Calculated properties

Calculations on KRbZrCl4Br2 (space group I-4) with WC yield a computed energy band gap of 3.3 eV.
With HSEsol, we obtain for the (100) surface of TiPd3 (space group I4/mmm) (5.8 Å film) a computed energy band gap of 0.0 eV.
With HSE06, we obtain for Pb3SeTe2(010) (space group C2/c, monoclinic) (20.2 Å thin film) a computed energy band gap of 0.9 eV.
With HSE06, we obtain for AcLa2O4Br (space group P4/mmm, tetragonal) a computed energy band gap of 3.9 eV.
Calculations on the (100) surface of W3Al8 (space group C2/m) (13.4 Å film) with r²SCAN+SOC yield a computed energy band gap of 0.0 eV.
With HSE06, we obtain for SrAl2TiO6 (space group C2/c, monoclinic) a computed energy band gap of 5.8 eV.
Calculations on ErCuAl (space group P-62m) with r2SCAN yield a computed energy band gap of 0.0 eV.
With HSE06, we obtain for Cu3NiTe4 (space group P-43m, cubic) a computed energy band gap of 0.0 eV.
Calculations on Ag4Hg2SiGeS8 (space group Pm) with WC yield a computed energy band gap of 0.4 eV.
With r²SCANh, we obtain for SrAu2SnS4 (space group I222) a computed energy band gap of 1.5 eV.
With MS0, we obtain for Al5As3Sb2(010) (space group Cm, monoclinic) (8.3 Å thin film) a computed energy band gap of 1.3 eV.
Calculations on Rb4ZnP2 (space group R-3m) with B3LYP yield a computed energy band gap of 1.9 eV.
With HSE12, we obtain for CsRbTe3(110) (space group Cmc21, orthorhombic) (6.8 Å thin film) a computed energy band gap of 2.2 eV.
With HISS, we obtain for TaW3Mo4(010) (space group Immm, orthorhombic) (8.9 Å thin film) a computed energy band gap of 0.0 eV.
Calculations on V8Sn(101) (space group I4/mmm, tetragonal) (5.8 Å thin film) with HISS yield a computed energy band gap of 0.0 eV.
Calculations on Ti4SnC2P (space group P-6m2, hexagonal) with BEEF-vdW yield a computed energy band gap of 0.0 eV.